Computed values

SnPtS<sub>4</sub> [No. 12] ((100) in-plane biaxial strain of -1%) was studied in PBE+D3(BJ), where its longest distance from S to its first shell of neighbours equals 2.558 Å and its strain normal to the (100) plane equals 1.383 %.